DFT results

Q: What does transition-state theory on optB88-vdW//r²SCAN+rVV10 (no better than guessing on published processes) give for the initial uptake of RuO4 after the inhibitor ethanol (100 Pa; a full layer wherever it stays) on bare TiN(100) versus amorphous Si3N4 with 4.3 NH2 and 4.3 NH per nm² (precursor at 10 Pa) (remark: r2SCAN+rVV10 missed its lab check on sticking probabilities; first steps on ideal surfaces, not a film's selectivity; one patch of a glass that a learned potential made; the slab has a lower form; this approach missed its lab check on selectivity; uptake on Si3N4 is rough; uptake on TiN(100) is rough)?
A: The log10(rate on TiN(100) / rate on Si₃N₄) at 150 °C is 7.9 and the log10(rate on TiN(100) / rate on Si₃N₄) at 250 °C is 7.3.